Computed values

At the HSE06 level, β-NaFeO2-type LiFeO2 shows an electronic band gap at the HSE06 level of 4.64 eV. At the HSE06 level, monoclinic LiMnF4 (space group P2_1/c) shows an electronic band gap at the HSE06 level of 3.74 eV. According to HSE06, rhombohedral Mg2Ni3GaO8 (space group R3m) has an electronic band gap at the HSE06 level of 1.52 eV. Experiment gives Ti2O3 (corundum, R-3c) a band gap of 0.2 eV (approximate, semiconducting phase below 390 K). According to HSE06, monoclinic Ti2O3 (space group C2/c) has an electronic band gap at the HSE06 level of 1.90 eV. According to HSE06, monoclinic NaSr2OsO6 (space group P2_1/c) has an electronic band gap at the HSE06 level of 1.10 eV. According to HSE06, CoRuO4 (space group Cmmm) has an electronic band gap at the HSE06 level of 0.95 eV. According to HSE06, monoclinic Ag2VO4 (space group C2/m) has an electronic band gap at the HSE06 level of 1.02 eV. According to HSE06, Cu3O4 (space group P21/c) has an electronic band gap at the HSE06 level of 0.00 eV. At the HSE06 level, Ni2PdBr6 (space group P-31m) shows an electronic band gap at the HSE06 level of 2.14 eV. At the HSE06 level, AgCuF4 (space group P21/c) shows an electronic band gap at the HSE06 level of 0.00 eV. At the HSE06 level, monoclinic Ba6Co6O17 (space group Cm) shows an electronic band gap at the HSE06 level of 1.64 eV. At the HSE06 level, triclinic NiMn2Cl6 (space group P-1) shows an electronic band gap at the HSE06 level of 3.27 eV. At the HSE06 level, monoclinic Mg2CoMnO4 (space group P2) shows an electronic band gap at the HSE06 level of 3.52 eV. According to HSE06, FeScRu2O8 (space group P2/c) has an electronic band gap at the HSE06 level of 2.24 eV. According to HSE06, Mn2SiO4 (space group Pc) has an electronic band gap at the HSE06 level of 3.63 eV. At the HSE06 level, brownmillerite-type Ca2MnGaO5 (space group Ima2) shows an electronic band gap at the HSE06 level of 0.33 eV. According to HSE06, orthorhombic BaFe2O4 (space group Ama2) has an electronic band gap at the HSE06 level of 4.66 eV. At the HSE06 level, quadruple perovskite CaCu3Fe4O12 (space group Im-3) shows an electronic band gap at the HSE06 level of 0.00 eV. According to HSE06, K12Fe24O41 (space group P-3m1) has an electronic band gap at the HSE06 level of 2.48 eV. According to HSE06, monoclinic NaMnF4 (space group P2_1/c) has an electronic band gap at the HSE06 level of 3.86 eV. According to HSE06, CaEu3Cl4F4 (space group P4mm) has an electronic band gap at the HSE06 level of 3.21 eV. At the HSE06 level, Cr3RuO6(OH)2 (space group C2/m) shows an electronic band gap at the HSE06 level of 1.14 eV. At the HSE06 level, rhombohedral TiVO3 (space group R-3) shows an electronic band gap at the HSE06 level of 1.65 eV. According to HSE06, Tl2MnS6 (space group R-3) has an electronic band gap at the HSE06 level of 1.17 eV. At the HSE06 level, tetragonal Li2AgF4 (space group I4/mmm) shows an electronic band gap at the HSE06 level of 2.03 eV. According to HSE06, orthorhombic CdNiCrO4 (space group Imma) has an electronic band gap at the HSE06 level of 0.36 eV. At the HSE06 level, monoclinic CaAu2(CN)4 (space group C2/m) shows an electronic band gap at the HSE06 level of 2.75 eV. At the HSE06 level, monoclinic Y2Mn4O7 (space group C2/m) shows an electronic band gap at the HSE06 level of 3.54 eV. At the HSE06 level, monoclinic CdFeO2 (space group C2/m) shows an electronic band gap at the HSE06 level of 0.37 eV. At the HSE06 level, triclinic FeO(OH)2 (space group P1) shows an electronic band gap at the HSE06 level of 1.82 eV. According to HSE06, Rb4Fe10O17 (space group P1) has an electronic band gap at the HSE06 level of 2.89 eV. At the HSE06 level, monoclinic Sr4Mn3O9 (space group Cm) shows an electronic band gap at the HSE06 level of 2.91 eV.